compound, symmetry, case, theory, remark, result
SrHf3N4, P63/mmc, -, optPBE-vdW, -, "near-Fermi-level density of states (DOS, window half-width ≈ 0.4 eV) 0.249 states/eV per atom"
Sc2Rh4ZnSn, R-3m, -, PBEsol, -, atomic volume 15.3 Å3/atom
Cs4RhO4, I4/m, "N_O center, 1 in 16", HISS, not the ground state, theoretical max. energy gap near E_F 2.552 eV; theoretical E_gap (HOMO-LUMO) 2.552 eV; total magnetization of the cell 9 Bohr magnetons; largest local magnetic moment (spin contribution) 1.648 Bohr magnetons
Ta4C2SbAs, P-6m2, "(11-20)-oriented surface, 8.3 Å film", r²SCAN+SOC, doubtful: it includes the strain energy of another functional's geometry, surface energy 2.14 J/m^2
InAl3PAs3, R3m, -, r2SCAN, -, a 4.057 Å; lattice constant c 39.70 Å
Cs2Ti2Te3Se, P1, -, r2SCAN, doubtful, hole eff. mass (directional harmonic avg.) 4.273 mₑ
ordered ZrNi2In0.5Ga0.5, P-3m1, -, PBEsol, -, "near-Fermi-level density of states (DOS, window half-width ≈ 0.2 eV) 0.645 states/eV per atom"
Si3CGe2, P3m1, "(11-20) surface, 3.6 Å film", PBEsol, -, surface energy 0.59 J/m^2
Ti2PdSiGe, Pmc21, -, BEEF-vdW, -, atomic volume 15.5 Å3/atom
HfTiSe4, Pc, -, PBEsol, -, atomic volume 20.9 Å3/atom
MnNi5, -, "(10-10)-oriented slab, about 7 Å thick ({11-20} on the underlying hexagonal axes)", MS-B86bl, -, "near-Fermi-level density of states (DOS, window half-width ≈ 0.2 eV) 0.831 states/eV per atom; electron spin polarization in an energy window around E_F -51.31 %; largest local magnetic moment (spin contribution) 3.466 Bohr magnetons"
SrLaIn, P63/mmc, "La_In^× center, 36-atom cell, from the pure elements", r²SCAN+rVV10, -, energy of formation 3.04 eV
ordered Ta0.375Nb0.625, P4/mmm, "(110)-oriented surface, 9.3 Å film", PBEsol, -, theoretical E_g 0.00 eV
Ca6PtO8, Fm-3m, "v_O^× center (6-fold site), 30-atom cell", PBEsol, -, mean outward displacement of first-shell atoms from the defect site 0.048 Å; max. displacement of host atoms 0.059 Å
ScHfRhCo, F-43m, "(110)-oriented surface, 4.5 Å film", PBEsol, -, "near-Fermi-level density of states (DOS, window half-width ≈ 0.2 eV) 0.811 states/eV per atom; largest local magnetic moment (spin contribution) 0.000 Bohr magnetons"
Zr2CoZn, P4/mmm, -, PBEsol+DMFT, -, largest persistent d-electron local moment in the paramagnet 0.520 Bohr magnetons; largest unscreened (instantaneous) d-shell local moment 1.521 Bohr magnetons